Computed values

At the r2SCAN+rVV10 level, Ag2 As1 Cl6 Na1 [R3] shows a volume of 24 Å3/atom.
According to r2SCAN+U+rVV10, Hf1 I6 V1 [P-31m] has a volume of 38 Å3/atom.
At the r2SCAN+rVV10 level, As1 Na3 Se4 [I-43m] shows a volume of 24 Å3/atom.
According to DFT (r2SCAN), Cu1 Ni2 Ta1 [Pmmn] has a volume of 12 Å3/atom.
At the DFT (r2SCAN) level, Fe1 Ru1 V3 [C2/m] shows a volume of 13 Å3/atom.
At the r2SCAN+U level, Cr2 O13 Ra2 Ti4 [C2/m] shows a volume of 13 Å3/atom.
According to DFT (r2SCAN), Co3 Ga1 La3 [Cmcm] has a volume of 22 Å3/atom.
According to DFT (r2SCAN), Ca2 Sn1 [Pnma] has a volume of 32 Å3/atom.